Calculated properties

Task: estimate the PET-OMat-S+D3(BJ) (machine-learned potential) result for a substitutional zirconium impurity at the scandium site (Zr_Sc) in Mg2ScTaO6 (space group R3, no. 146) (1/4 substitution).
Answer: ΔE_sub 0.3 eV

Q: What does r2SCAN give for a substitutional strontium impurity at the barium site (Sr_Ba) in BaPbSn2O6 (space group Pmm2, no. 25) (1/4 substitution)?
A: The ΔE_sub is 0.1 eV.

Q: What does PBEsol give for a substitutional samarium impurity at the lanthanum site (Sm_La) in LaSb5O12 (space group R-3m, no. 166) (1/4 substitution)?
A: The ΔE_sub is 1.5 eV.

Task: estimate the MACE-MPA-0 (machine-learned potential) result for a substitutional magnesium impurity at the indium site (Mg_In) (site 2 of 2) in CoIn (space group P6/mmm, no. 191) (1/18 substitution).
Answer: ΔE_sub 0.1 eV

Task: estimate the PET-MAD-S 1.6 (machine-learned potential) result for C substituting for N in K2N2F (space group P-1) (1 in 14).
Answer: ΔE_sub -0.5 eV

Task: estimate the r2SCAN+SOC result for a substitutional vanadium impurity at the scandium site (4-fold site) in Sc5Co2Te (space group Fmmm, no. 69) (1/20 substitution) (remark: doubtful: it includes the strain energy of another functional's geometry).
Answer: ΔE_sub 0.2 eV

Q: What does MACE-MPA-0 (machine-learned potential) give for a substitutional zinc impurity at the gallium site (Zn_Ga) in Ag2GaBO4 (space group I-4, no. 82) (1/5 substitution)?
A: The ΔE_sub is 1.4 eV.

Task: estimate the AM05 result for W substituting for Cr in CrTi2MoN4 (space group P3m1) (1 in 4) (remark: doubtful: it includes the strain energy of another functional's geometry).
Answer: ΔE_sub -0.3 eV